{"formula": "Rb3Ca2Cl2F5", "sg": "I4/mmm", "xc": "DFT-r2SCAN", "nearest-neighbour bond length d(Ca–F) [Å]": 2.20, "nearest-neighbour bond length d(Ca–Cl) [Å]": 2.76, "nearest-neighbour bond length d(Rb–F) [Å]": 3.13}
{"formula": "Pd5Pt", "sg": "P-6m2", "xc": "DFT-r2SCAN", "μ_Pt [μB]": 0.32}